| Compound | Symmetry | Method | Result |
|---|---|---|---|
| SrPdAs | P6₃/mmc | r2SCAN | Pd 4d orbital occupancy per atom 9.4; centroid of the occupied Pd 4d PDOS (EF = 0) -2.76 eV; As 4s orbital occupancy per atom 1.7; centroid of the occupied As 4s PDOS (EF = 0) -10.70 eV; As 4p orbital occupancy per atom 4.2; centroid of the occupied As 4p PDOS (EF = 0) -2.42 eV |
| thallium hexafluoroarsenate (TlAsF₆) | R3̄ | r2SCAN | As 4p orbital occupancy per atom 0.9; occupied As 4p band centre relative to the VBM -5.65 eV; F 2p orbital occupancy per atom 5.5; occupied F 2p band centre relative to the VBM -2.83 eV |
| Sr3PdGa3Ge2 | P-62m | r2SCAN | Pd 4d orbital occupancy per atom 9.4; centroid of the occupied Pd 4d PDOS (EF = 0) -2.97 eV; Ga 4s orbital occupancy per atom 1.3; centroid of the occupied Ga 4s PDOS (EF = 0) -5.93 eV; Ga 4p orbital occupancy per atom 2.3; centroid of the occupied Ga 4p PDOS (EF = 0) -2.61 eV |
| Ta3AsS3 | P63/m | r2SCAN | S 3p orbital occupancy per atom 4.4; centroid of the occupied S 3p PDOS (EF = 0) -4.59 eV |
| Sr₃Mn₂ZrO₉ | P3̄m1 | r²SCAN+U | Mn 3d orbital occupancy per atom 4.8; occupied Mn 3d band centre relative to the VBM -4.09 eV; Zr 4d orbital occupancy per atom 1.9; occupied Zr 4d band centre relative to the VBM -3.49 eV; O 2p orbital occupancy per atom 5.1; occupied O 2p band centre relative to the VBM -2.34 eV |
| Ti₅VMn₆ | Immm | r2SCAN | Ti 3d orbital occupancy per atom 3.0; centroid of the occupied Ti 3d PDOS (EF = 0) -1.79 eV; V 3d orbital occupancy per atom 3.9; centroid of the occupied V 3d PDOS (EF = 0) -1.96 eV; Mn 3d orbital occupancy per atom 5.9; centroid of the occupied Mn 3d PDOS (EF = 0) -2.02 eV |
| Na2TaCl6 | P21/c | r²SCAN+rVV10 | Ta 5d orbital occupancy per atom 3.4; Cl 3p orbital occupancy per atom 5.5; occupied Cl 3p band centre relative to the VBM -4.51 eV |
| tantalum diantimonide (TaSb₂) | I4/mcm | r2SCAN | Ta 5d orbital occupancy per atom 4.2; centroid of the occupied Ta 5d PDOS (EF = 0) -2.83 eV; Sb 5s orbital occupancy per atom 1.6; centroid of the occupied Sb 5s PDOS (EF = 0) -10.02 eV; Sb 5p orbital occupancy per atom 3.3; centroid of the occupied Sb 5p PDOS (EF = 0) -3.84 eV |
| Rb₃Sc(BO₃)₂ | P3̄m1 | r2SCAN | Rb 4p orbital occupancy per atom 5.9; occupied Rb 4p band centre relative to the VBM -10.05 eV; Sc 3d orbital occupancy per atom 1.2; occupied Sc 3d band centre relative to the VBM -3.33 eV; B 2p orbital occupancy per atom 1.1; occupied B 2p band centre relative to the VBM -4.32 eV |
| C₇H₅Br₂O₂Re | P2₁/m | r²SCAN+rVV10 | O 2p orbital occupancy per atom 4.4; occupied O 2p band centre relative to the VBM -6.43 eV; Br 4p orbital occupancy per atom 5.4; occupied Br 4p band centre relative to the VBM -1.86 eV |
| C15H11Br2MnN3 | C2/c | r²SCAN+rVV10 | Mn 3d orbital occupancy per atom 5.2; occupied Mn 3d band centre relative to the VBM -2.13 eV; C 2p orbital occupancy per atom 2.6; occupied C 2p band centre relative to the VBM -5.94 eV; N 2p orbital occupancy per atom 3.4; occupied N 2p band centre relative to the VBM -5.31 eV |
| NaCaTlPb | F-43m | r2SCAN | Pb 6p orbital occupancy per atom 3.3; centroid of the occupied Pb 6p PDOS (EF = 0) -1.40 eV |
| TaMoAu | P2₁/m | r2SCAN | Ta 5d orbital occupancy per atom 3.9; centroid of the occupied Ta 5d PDOS (EF = 0) -2.79 eV; Mo 4d orbital occupancy per atom 5.2; centroid of the occupied Mo 4d PDOS (EF = 0) -2.63 eV; Au 5d orbital occupancy per atom 9.5; centroid of the occupied Au 5d PDOS (EF = 0) -5.62 eV |
| Fe2CoAlC | P4/mmm | r2SCAN | C 2p orbital occupancy per atom 3.5; centroid of the occupied C 2p PDOS (EF = 0) -5.80 eV |
| Tl₃Ca₂US₆ | C2/m | r²SCAN+rVV10 | Tl 6s orbital occupancy per atom 1.9; occupied Tl 6s band centre relative to the VBM -4.03 eV; Tl 6p orbital occupancy per atom 0.9; U 6d orbital occupancy per atom 2.7; U 5f orbital occupancy per atom 2.8; occupied U 5f band centre relative to the VBM -0.81 eV |
| CsAuTiSe₃ | C2/m | r²SCAN+rVV10 | Se 4p orbital occupancy per atom 4.7; occupied Se 4p band centre relative to the VBM -2.05 eV |
| LaCo₅Si₃ | Cmcm | r2SCAN | La 5d orbital occupancy per atom 2.3; centroid of the occupied La 5d PDOS (EF = 0) -2.76 eV; La 4f orbital occupancy per atom 0.2; centroid of the occupied La 4f PDOS (EF = 0) -1.88 eV; Co 3d orbital occupancy per atom 7.9; centroid of the occupied Co 3d PDOS (EF = 0) -2.32 eV |
| zinc cadmium selenocyanate (CdZn(SeCN)₄) | I4̄ | r2SCAN | Cd 4d orbital occupancy per atom 10; occupied Cd 4d band centre relative to the VBM -7.51 eV; Zn 3d orbital occupancy per atom 9.9; occupied Zn 3d band centre relative to the VBM -5.34 eV; C 2p orbital occupancy per atom 2.1; occupied C 2p band centre relative to the VBM -3.97 eV |
| HfZrAu | I4mm | r2SCAN | Hf 5d orbital occupancy per atom 3.0; centroid of the occupied Hf 5d PDOS (EF = 0) -2.03 eV; Zr 4d orbital occupancy per atom 3.1; centroid of the occupied Zr 4d PDOS (EF = 0) -1.66 eV; Au 5d orbital occupancy per atom 9.5; centroid of the occupied Au 5d PDOS (EF = 0) -5.38 eV |
| RbKV2Cl8 | R-3 | r²SCAN+U+rVV10 | Cl 3p orbital occupancy per atom 5.5; occupied Cl 3p band centre relative to the VBM -2.79 eV |
| Sr₂ZnSbAs | Cmc2₁ | r²SCAN+rVV10 | As 4s orbital occupancy per atom 1.8; occupied As 4s band centre relative to the VBM -10.46 eV; As 4p orbital occupancy per atom 4.8; occupied As 4p band centre relative to the VBM -2.07 eV |
| HfZrZn | Fmmm | r2SCAN | Hf 5d orbital occupancy per atom 3.2; centroid of the occupied Hf 5d PDOS (EF = 0) -1.30 eV; Zr 4d orbital occupancy per atom 3.3; centroid of the occupied Zr 4d PDOS (EF = 0) -1.30 eV; Zn 3d orbital occupancy per atom 9.9; centroid of the occupied Zn 3d PDOS (EF = 0) -7.27 eV |
| HfRuIn₅ | P4/mmm | r2SCAN | Hf 5d orbital occupancy per atom 3.2; centroid of the occupied Hf 5d PDOS (EF = 0) -2.40 eV; Ru 4d orbital occupancy per atom 7.6; centroid of the occupied Ru 4d PDOS (EF = 0) -2.00 eV; In 5s orbital occupancy per atom 1.0; centroid of the occupied In 5s PDOS (EF = 0) -6.19 eV |
| cesium telluride (Cs₂Te) | Pnma | r²SCAN+rVV10 | Cs 5p orbital occupancy per atom 6.0; occupied Cs 5p band centre relative to the VBM -8.80 eV; Te 5s orbital occupancy per atom 1.8; occupied Te 5s band centre relative to the VBM -8.94 eV; Te 5p orbital occupancy per atom 5.4; occupied Te 5p band centre relative to the VBM -0.45 eV |
| Sr₂PtCmO₆ | P2₁/c | r2SCAN | Pt 5d orbital occupancy per atom 7.4; centroid of the occupied Pt 5d PDOS (EF = 0) -4.19 eV; Cm 6d PDOS per atom integrated over occupied states 1.4; centroid of the occupied Cm 6d PDOS (EF = 0) -3.45 eV; Cm 5f PDOS per atom integrated over occupied states 7.0; centroid of the occupied Cm 5f PDOS (EF = 0) -1.62 eV |
| FeCo₆ | R3̄ | r2SCAN | Fe 3d orbital occupancy per atom 6.7; centroid of the occupied Fe 3d PDOS (EF = 0) -3.15 eV; Co 3d orbital occupancy per atom 7.7; centroid of the occupied Co 3d PDOS (EF = 0) -3.25 eV |
| Y₃AlO | Cmcm | r2SCAN | Y 4d orbital occupancy per atom 1.9; centroid of the occupied Y 4d PDOS (EF = 0) -1.82 eV; Al 3p orbital occupancy per atom 2.4; centroid of the occupied Al 3p PDOS (EF = 0) -1.63 eV; O 2p orbital occupancy per atom 4.9; centroid of the occupied O 2p PDOS (EF = 0) -5.81 eV |
| BaMgCdBr6 | P-31c | r²SCAN+rVV10 | Ba 5p orbital occupancy per atom 6.0; occupied Ba 5p band centre relative to the VBM -11.26 eV; Cd 4d orbital occupancy per atom 10; occupied Cd 4d band centre relative to the VBM -6.85 eV; Br 4p orbital occupancy per atom 5.7; occupied Br 4p band centre relative to the VBM -1.18 eV |
| LaSb₃S₆ | P2₁/m | r²SCAN+rVV10 | S 3p orbital occupancy per atom 4.6; occupied S 3p band centre relative to the VBM -2.57 eV |
| Li3CmI6 | C2 | r²SCAN+rVV10 | Cm 6d PDOS per atom integrated over occupied states 1.9; Cm 5f PDOS per atom integrated over occupied states 7.2; centre of the filled Cm 5f band with respect to the valence band maximum -2.64 eV; I 5p orbital occupancy per atom 5.4; occupied I 5p band centre relative to the VBM -1.48 eV |
| MgSnTeO₆ | P3̄1c | r2SCAN | Sn 5s orbital occupancy per atom 0.6; occupied Sn 5s band centre relative to the VBM -6.84 eV; Sn 5p orbital occupancy per atom 0.9; occupied Sn 5p band centre relative to the VBM -4.36 eV; Te 5s orbital occupancy per atom 0.7; occupied Te 5s band centre relative to the VBM -9.54 eV |
| CsTi₂Br₇ | P2₁/m | r²SCAN+U+rVV10 | Cs 5p orbital occupancy per atom 6.0; occupied Cs 5p band centre relative to the VBM -7.35 eV; Ti 3d orbital occupancy per atom 2.5; occupied Ti 3d band centre relative to the VBM -1.91 eV; Br 4p orbital occupancy per atom 5.4; occupied Br 4p band centre relative to the VBM -2.36 eV |